Mn3Ge(3 1 1) slab (No. 221), thickness t = 4.3 Å by PBEsol+DMFT → highest long-lived on-site d-electron moment in the paramagnetic (PM) phase 3.235 μ_B, maximum short-time (τ = 0) d-shell moment 3.465 μ_B